DFT results

Q: What does LAK on r²SCAN geometries give for a Ga atom (bonded to 4 O; 2.69 Å from the defect) at interstitial H (charge -1; as H on metal; nearest metals Ga at 1.8 Å, In at 1.9 Å, Ga at 2.7 Å, Zn at 3.0 Å and In at 3.1 Å) in amorphous InGaZnO4 (remark: such values missed their lab check; a learned potential made the glass; usually not the lowest form at this charge; the sign means little, as η is near 1)?
A: The ⁷¹Ga quadrupole coupling C_Q (eQV_zz/h) is 19.2 MHz.

Task: estimate the LAK on r²SCAN geometries result for a Ga atom (bonded to 4 O; 2.62 Å from the defect) at interstitial H (charge -1; as a hydroxyl; nearest metals Ga at 2.3 Å, Zn at 2.4 Å, Zn at 2.5 Å, Ga at 2.6 Å and In at 2.8 Å) in a-InGaZnO (In:Ga:Zn = 1:1:2) (remark: such values missed their lab check; a learned potential made the glass; metals trap two of the electrons, and in HSE06 such forms are almost never as stable as charge +1; includes a lasting rearrangement of the glass; the sign means little, as η is near 1).
Answer: ⁷¹Ga quadrupole coupling C_Q (eQV_zz/h) 11.6 MHz

Task: estimate the DFT-r2SCAN result for a Ga atom (bonded to 4 O; 2.74 Å from the defect) at interstitial H (charge -1; as a hydroxyl; nearest metals Ga at 2.4 Å, Zn at 2.5 Å, Zn at 2.5 Å, Zn at 2.7 Å and Ga at 2.7 Å) in amorphous In-Ga-Zn oxide (In:Ga:Zn = 1:3:2) (remark: such values missed their lab check; a learned potential made the glass; metals trap two of the electrons, and in HSE06 such forms are almost never as stable as charge +1; includes a lasting rearrangement of the glass; the sign means little, as η is near 1).
Answer: ⁷¹Ga quadrupole coupling C_Q (eQV_zz/h) -10.8 MHz and η (EFG) 0.97

Task: estimate the r²SCAN with semicore states result for a Ga atom (bonded to 4 O at 1.80 to 1.89 Å) (the lower in coupling of 2 such) in a-Ga<sub>2</sub>O<sub>3</sub> (pristine, quenched model 3) (remark: such values missed their lab check; a learned potential made the glass).
Answer: ⁷¹Ga quadrupole coupling C_Q (eQV_zz/h) -20.6 MHz